Calculated properties

With GGA-PBEsol, we obtain for the (010) surface of orthorhombic PtSi (Pnma) (3.6 Å film) an average nearest-neighbor distance of 2.426 Å, a z_max − z_min of the slab's atomic positions of 2.646 Å and a minimum atomic pair distance r_min of 2.426 Å.
Calculations on a (001)-oriented slab of ThSb (thorium monoantimonide) (approx. thickness 13 Å, As instead of the outermost Sb) with GGA-PBEsol yield an average nearest-neighbor distance of 3.017 Å, a thickness t measured between outermost atomic centres of 9.469 Å and a substituent–host NN distance in the slab of 2.995 Å.
With GGA-PBEsol, we obtain for a (11-20)-oriented wurtzite gallium arsenide surface (P6_3mc, hexagonal) (d_slab = 10.0 Å) an average nearest-neighbor distance of 2.443 Å, a z_max − z_min of the slab's atomic positions of 8.435 Å and a minimum atomic pair distance r_min of 2.415 Å.
With GGA-PBEsol, we obtain for a (110)-oriented ordered Ta0.5Nb0.5Ru surface (P4/mmm, tetragonal) (d_slab = 4.3 Å) an average nearest-neighbor distance of 2.595 Å, a z_max − z_min of the slab's atomic positions of 2.144 Å and a minimum atomic pair distance r_min of 2.587 Å.
With GGA-PBE, we obtain for the (110) surface of rock-salt LiCl (Fm-3m) (9.1 Å film) an average nearest-neighbor distance of 2.450 Å, a z_max − z_min of the slab's atomic positions of 7.321 Å and a minimum atomic pair distance r_min of 2.372 Å.
With GGA-PBEsol, we obtain for a (100)-oriented Ruddlesden-Popper rubidium tetrachlorocadmate surface (d_slab = 7.8 Å) an average nearest-neighbor distance of 2.745 Å, a z_max − z_min of the slab's atomic positions of 5.593 Å and a minimum atomic pair distance r_min of 2.517 Å.
Calculations on a (11-20)-oriented w-boron nitride surface (d_slab = 6.4 Å) with GGA-PBEsol yield an average nearest-neighbor distance of 1.491 Å, a z_max − z_min of the slab's atomic positions of 5.010 Å and a minimum atomic pair distance r_min of 1.414 Å.
Calculations on the (100) surface of HfSi4C5 (I-4) (7.1 Å film) with r2SCAN meta-GGA yield an average nearest-neighbor distance of 1.853 Å, a z_max − z_min of the slab's atomic positions of 6.236 Å and a minimum atomic pair distance r_min of 1.762 Å.
With GGA-PBE, we obtain for a (110)-oriented TaCo2Ag surface (Fm-3m, cubic) (d_slab = 8.5 Å) an average nearest-neighbor distance of 2.496 Å, a z_max − z_min of the slab's atomic positions of 7.482 Å and a minimum atomic pair distance r_min of 2.421 Å.
With PBE+D3(BJ), we obtain for a 2D sheet of MoSeTe (P6_3mc, hexagonal) (layer number N = 1) an average nearest-neighbor distance of 2.600 Å, a thickness t measured between outermost atomic centres of 3.499 Å and a length of lattice vector a of 3.392 Å.
Calculations on a sheet of Mn2SbPSe6 with GGA-PBE yield an average nearest-neighbor distance of 2.439 Å, a thickness t measured between outermost atomic centres of 3.559 Å, a length of lattice vector a of 6.518 Å, an average distance d_avg from P to the 4 nearest atoms of 2.368 Å and an average distance d_avg from Sb to the 4 nearest atoms of 2.705 Å.
Calculations on a 2D sheet of ordered ZrSTe0.5Se0.5 with r2SCAN meta-GGA yield an average nearest-neighbor distance of 2.647 Å, a thickness t measured between outermost atomic centres of 3.810 Å, a length of lattice vector a of 7.592 Å, a b-axis length of 13.14 Å, an average distance d_avg from Se to the 3 nearest atoms of 2.697 Å and an average distance d_avg from Te to the 3 nearest atoms of 2.903 Å.
Calculations on a (110)-oriented B11 TiAg surface (P4/nmm, tetragonal) (d_slab = 4.1 Å) with GGA-PBEsol yield an average nearest-neighbor distance of 2.725 Å, a z_max − z_min of the slab's atomic positions of 1.995 Å and a minimum atomic pair distance r_min of 2.661 Å.
Calculations on a (001)-oriented slab of HfTa2Si6 (film thickness ca. 13 Å, {0001} surface in the underlying hexagonal setting, Sn substitution at the outermost Si positions) with GGA-PBEsol yield an average nearest-neighbor distance of 2.605 Å, a thickness t measured between outermost atomic centres of 12.18 Å and a substituent–host NN distance in the slab of 2.862 Å.
Calculations on a sheet of Sn3Se3S2O with GGA-PBEsol yield an average nearest-neighbor distance of 2.419 Å, a thickness t measured between outermost atomic centres of 3.263 Å, a length of lattice vector a of 6.302 Å, a b-axis length of 6.303 Å, an average distance d_avg from Se to the 3 nearest atoms of 2.682 Å and an average distance d_avg from O to the 3 nearest atoms of 2.166 Å.
With GGA-PBEsol, we obtain for the (100) face of SiO2 (silica) (Pna2_1, orthorhombic) (d_slab = 10.2 Å) an average nearest-neighbor distance of 1.583 Å, a z_max − z_min of the slab's atomic positions of 9.073 Å and a minimum atomic pair distance r_min of 1.532 Å.
Calculations on a (110)-oriented Cu3Zn surface (Pmmm, orthorhombic) (d_slab = 8.4 Å) with GGA-PBEsol yield an average nearest-neighbor distance of 2.527 Å, a z_max − z_min of the slab's atomic positions of 6.609 Å and a minimum atomic pair distance r_min of 2.515 Å.
With PBE+D3(BJ), we obtain for a 2D sheet of ordered In0.5Ga0.5S (R3m, rhombohedral) (thickness of 2 layers) an average nearest-neighbor distance of 2.447 Å, a thickness t measured between outermost atomic centres of 12.85 Å and a mean layer spacing of 7.901 Å.
With GGA-PBEsol, we obtain for a (010)-oriented NbMo surface (Cmmm, orthorhombic) (d_slab = 4.5 Å) an average nearest-neighbor distance of 2.639 Å, a z_max − z_min of the slab's atomic positions of 2.270 Å and a minimum atomic pair distance r_min of 2.524 Å.
With GGA-PBE, we obtain for a (001)-oriented CoNiAs2 surface (Pnnm, orthorhombic) (d_slab = 3.6 Å) an average nearest-neighbor distance of 2.332 Å, a z_max − z_min of the slab's atomic positions of 2.405 Å and a minimum atomic pair distance r_min of 2.332 Å.
With GGA-PBEsol, we obtain for a (001)-oriented Al4SiO8 surface (C2/m, monoclinic) (d_slab = 14.8 Å) an average nearest-neighbor distance of 1.776 Å, a z_max − z_min of the slab's atomic positions of 14.14 Å and a minimum atomic pair distance r_min of 1.731 Å.
With PBE+D3(BJ), we obtain for a 2D sheet of TiSnSSe3 (Pm, monoclinic) (thickness of 2 layers) an average nearest-neighbor distance of 2.540 Å, a thickness t measured between outermost atomic centres of 9.138 Å and a mean layer spacing of 5.973 Å.
Calculations on a (11-20)-oriented LiCrSSe surface (R3m, rhombohedral) (d_slab = 3.6 Å) with GGA-PBE yield an average nearest-neighbor distance of 2.349 Å, a z_max − z_min of the slab's atomic positions of 2.555 Å and a minimum atomic pair distance r_min of 2.284 Å.
With PBE+D3(BJ), we obtain for a 2D sheet of HfZrNbS6 (Cm, monoclinic) (layer number N = 1) an average nearest-neighbor distance of 2.506 Å, a thickness t measured between outermost atomic centres of 3.013 Å, a length of lattice vector a of 3.518 Å and a b-axis length of 18.35 Å.